Simulation summary

According to DFT (r2SCAN), Hf diffusion via vacancies in AlIr (#221) (on the Al sublattice, in a pair with one Al vacancy) (remark: this method missed its lab check; the ideal crystal is unstable in this method) has an activation energy of diffusion at a fixed vacancy concentration of 3.44 eV. According to RPBE on r²SCAN geometries, Mn diffusion via vacancies in HfB₂ (hafnium diboride) (#191) (on the Hf sublattice, in a pair with one Hf vacancy) (remark: the same calculation in r2SCAN missed its lab check; may not be converged with the cell's size) has an activation energy of diffusion at a fixed vacancy concentration of 5.16 eV. At the optB86b-vdW on r²SCAN geometries level, Fe diffusion via vacancies in TiB₂ (titanium diboride) (#191) (on the Ti sublattice, in a pair with one Ti vacancy) (remark: the same calculation in r2SCAN missed its lab check; may not be converged with the cell's size) shows an activation energy of diffusion at a fixed vacancy concentration of 5.03 eV. According to PBEsol on r²SCAN geometries, Cu diffusion via vacancies in RuSi (ruthenium monosilicide) (#221) (on the Ru sublattice, in a pair with one Ru vacancy) (remark: the same calculation in r2SCAN missed its lab check; an upper bound) has an activation energy of diffusion at a fixed vacancy concentration of 3.50 eV. According to DFT (r2SCAN), Au diffusion via vacancies in NbSi₂ (niobium disilicide) (#180) (on the Si sublattice, in a pair with one Si vacancy) (remark: this method missed its lab check) has an activation energy of diffusion at a fixed vacancy concentration of 0.66 eV. At the RPBE on r²SCAN geometries level, Mg diffusion via vacancies in Ta₂C (tantalum hemicarbide) (#164) (on the Ta sublattice, in a pair with one Ta vacancy) (remark: the same calculation in r2SCAN missed its lab check) shows an activation energy of diffusion at a fixed vacancy concentration of 2.84 eV. At the PBEsol on r²SCAN geometries level, Mn migration by the vacancy mechanism in RuTi (Pm-3m) (on Ru's site, paired with a vacancy of Ru) (remark: the same calculation in r2SCAN missed its lab check; an upper bound) shows an activation energy of diffusion at a fixed vacancy concentration of 4.19 eV. At the RPBE on r²SCAN geometries level, Ca diffusion via vacancies in NbC (niobium(IV) carbide) (#225) (on the Nb sublattice, in a pair with one Nb vacancy) (remark: the same calculation in r2SCAN missed its lab check; the ideal crystal is unstable in this method) shows an activation energy of diffusion at a fixed vacancy concentration of 4.84 eV.